Simulation summary

Calculations on a (10-11)-oriented surface of SnIr$_4$Sb$_3$ (space group R3) with RPBE yield an energy of hydrogen adsorption with the revised Perdew–Burke–Ernzerhof (RPBE) functional of -0.51 eV, an energy of sulfur adsorption with the revised Perdew–Burke–Ernzerhof (RPBE) functional of -0.41 eV and a RPBE adsorption energy difference E$_{ads}$(H) − E$_{ads}$(S) of -0.10 eV.

With RPBE, we obtain for a (001)-oriented surface of CdHg$_5$Nb$_3$Ta$_{18}$Ti$_3$ (space group Cmm2) an energy of hydrogen adsorption with the revised Perdew–Burke–Ernzerhof (RPBE) functional of -0.05 eV, a *OH adsorption energy ΔE from RPBE of 0.21 eV and an E$_{ads}$(H) − E$_{ads}$(OH) (RPBE) of -0.26 eV.

Calculations on Pd$_2$IrSb$_3$ (space group Pnma) (slab: large) with RPBE yield an energy of hydrogen adsorption with the revised Perdew–Burke–Ernzerhof (RPBE) functional of -0.23 eV and a RPBE adsorption energy difference E$_{ads}$(H) − E$_{ads}$(S) of 0.03 eV.

Calculations on Ti$_2$ScN$_3$ (space group C2/m) with RPBE yield an energy of hydrogen adsorption with the revised Perdew–Burke–Ernzerhof (RPBE) functional of 0.36 eV.

Calculations on a (001)-oriented surface of YB$_2$C$_2$ (space group P4/mbm) (slab: large) with RPBE yield an energy of hydrogen adsorption with the revised Perdew–Burke–Ernzerhof (RPBE) functional of -1.27 eV.

With RPBE, we obtain for the (110) surface of HgCd7Te8 (space group F-43m) (remark: relaxed again to a volume 10% larger than its try's) an energy of hydrogen adsorption with the revised Perdew–Burke–Ernzerhof (RPBE) functional of 1.19 eV.

With RPBE, we obtain for a (10-14)-oriented surface of TaScC$_2$ (space group R-3m) (slab: large) an energy of hydrogen adsorption with the revised Perdew–Burke–Ernzerhof (RPBE) functional of -0.61 eV.

With RPBE, we obtain for a (10-10)-oriented surface of PtRhSb$_2$ (space group P-3m1) (slab: large) an energy of hydrogen adsorption with the revised Perdew–Burke–Ernzerhof (RPBE) functional of -0.05 eV, an energy of sulfur adsorption with the revised Perdew–Burke–Ernzerhof (RPBE) functional of -0.01 eV and a RPBE adsorption energy difference E$_{ads}$(H) − E$_{ads}$(S) of -0.04 eV.

With RPBE, we obtain for the (123) surface of Co8Al7 (space group P4/m) an energy of hydrogen adsorption with the revised Perdew–Burke–Ernzerhof (RPBE) functional of -0.65 eV, an energy of nitrogen adsorption with the revised Perdew–Burke–Ernzerhof (RPBE) functional of -0.58 eV and a RPBE adsorption energy difference E$_{ads}$(H) − E$_{ads}$(N) of -0.08 eV.

Calculations on a (001)-oriented surface of PdFe$_3$ (space group P4/nmm) with RPBE yield an energy of hydrogen adsorption with the revised Perdew–Burke–Ernzerhof (RPBE) functional of -0.06 eV, an energy of nitrogen adsorption with the revised Perdew–Burke–Ernzerhof (RPBE) functional of 1.27 eV and a RPBE adsorption energy difference E$_{ads}$(H) − E$_{ads}$(N) of -1.33 eV.

Calculations on dinickel boride (Ni$_2$B) (space group Fddd) (slab: large) with RPBE yield an energy of hydrogen adsorption with the revised Perdew–Burke–Ernzerhof (RPBE) functional of -0.41 eV, an energy of sulfur adsorption with the revised Perdew–Burke–Ernzerhof (RPBE) functional of -1.63 eV and a RPBE adsorption energy difference E$_{ads}$(H) − E$_{ads}$(S) of 1.22 eV.

Calculations on a (102)-oriented surface of Bi$_4$IrMn (space group P2$_1$2$_1$2) (slab: large) with RPBE yield an energy of hydrogen adsorption with the revised Perdew–Burke–Ernzerhof (RPBE) functional of -0.10 eV, an energy of sulfur adsorption with the revised Perdew–Burke–Ernzerhof (RPBE) functional of -0.32 eV and a RPBE adsorption energy difference E$_{ads}$(H) − E$_{ads}$(S) of 0.22 eV.